PBEsol+U gives orthorhombic CdMg2S2Se (Imm2) (remark: doubtful) a harmonic mean of the directional hole effective masses of 0.826 m_0.
LDA gives tetragonal CdF4Rb2 (I4/mmm) (+0.8% biaxial strain in the (001) plane) a calculated E_g^dir of 4.823 eV.
HSE06 predicts that rhombohedral Pb3Se5Zn2 (R3m) (+1% biaxial strain in the (0001) plane) has a calculated band-gap energy of 1.3 eV.
HSE06 predicts that trigonal As4Ba3Cd2Cu2 (P-3m1) has a compression modulus of 51 GPa.
PBEsol gives PbSi3C3Sn (Pm) an average DOS within approximately ±0.2 eV of the Fermi level of 0.278 states/eV per atom.
r2SCAN gives orthorhombic CsIn2 (Imma) (remark: without LO-TO splitting) a maximum zone-center phonon frequency (no LO-TO splitting) of 106 cm^-1.
HSE06 gives Zr4Sn2CN (P-3m1) a ΔE_f of -1.1 eV atom⁻¹.
BEEF-vdW gives tetragonal Cu2Nb (I4/mmm) a volume per atom of 14 A^3/atom.
LDA gives MgAu2SiSSe3 (Cm) a ΔE_f of -0.4 eV atom⁻¹.
HSE06 predicts that CsMgSbBr6 (P312) (at 6 GPa) has a lowest zone-centre optic mode frequency (negative when imaginary) of -42.71 cm^-1.
PBEsol predicts that monoclinic ordered SnS0.6Te0.4 (C2/m) has a ΔE_f of -0.4 eV atom⁻¹.
MACE-MPA-0 (machine-learned potential) gives cubic AgCaCuY (F-43m) a v_L (polycrystal) of 3.972 km/s, a transverse sound velocity v_t of the polycrystalline aggregate of 2.191 km/s and a Θ_D (elastic) of 254.4 K.
r²SCAN+SOC gives tetragonal ordered Sc4ZrZn0.5Hg0.5 (I4/mmm) a ΔE_f of -0.1 eV atom⁻¹.
PBEsol gives tetragonal Mg5Ti3 (I4/mmm) a compression modulus of 63 GPa.
WC predicts that hexagonal Au4ScSn (P6/mmm) has an average DOS within approximately ±0.2 eV of the Fermi level of 0.418 states/eV per atom.
PET-OMat-S (machine-learned potential) predicts that tetragonal AsBiGaIn (P-4m2) has a lowest zone-centre optic mode frequency (negative when imaginary) of 29.96 cm^-1.
vdW-DF-cx predicts that InSb (I41/amd) has an average DOS within approximately ±0.2 eV of the Fermi level of 0.522 states/eV per atom.
r2SCAN gives CuAgZnSiSTe3 (P1) (-0.8% biaxial strain in the (001) plane) (remark: without LO-TO splitting) a maximum zone-center phonon frequency (no LO-TO splitting) of 428 cm^-1.
HSE06 predicts that triclinic CaHN2Sr (P-1) has an average DOS within approximately ±0.4 eV of the Fermi level of 0.181 states/eV per atom and a mixing energy relative to Sr2N2H and Ca2N2H in the C2/c structure of 9.184 meV atom⁻¹.
PBEsol predicts that AuCoS2 (P63/mmc) has a single-crystal elastic constant C33 of 373.7 GPa, a single-crystal elastic constant C44 of 25.43 GPa, a Poisson's ratio ν_H in the Hill approximation of 0.340, a v_L (polycrystal) of 4.778 km/s, a transverse sound velocity v_t of the polycrystalline aggregate of 2.354 km/s and a Θ_D (elastic) of 310.6 K.
LDA predicts that trigonal Cl4Co4OS3 (P3m1) has an electron band mass of 1.64 m_0.
MACE-MPA-0 (machine-learned potential) gives cubic AuCuLa2 (Fm-3m) (remark: without LO-TO splitting) a maximum zone-center phonon frequency (no LO-TO splitting) of 87 cm^-1.
HSE06 gives rhombohedral In2N5Sc2Y (R-3m) (-2.25% biaxial strain in the (0001) plane, other dimensions held) a calculated band-gap energy of 2.3 eV.
HSE06 gives tetragonal N2PbSr (I-42d) (remark: without LO-TO splitting) a maximum zone-center phonon frequency (no LO-TO splitting) of 588 cm^-1.